gaseous Hf(NMe2)3⁻, singlet, anion of: tris(dimethylamido)hafnium by ωB97X-D3(BJ) (remark: more diffuse functions might bind the anion more) => zero-point energy correction 6.584 eV